r2SCAN gives a Zn atom (bonded to 4 O at 1.86 to 2.11 Å) in amorphous In-Ga-Zn oxide (In:Ga:Zn = 1:1:4) (defect-free, quenched sample 4) (remark: such values missed their lab check; a learned potential made the glass) a quadrupole coupling C_Q of ⁶⁷Zn of -23.7 MHz and a field-gradient asymmetry η of 0.79.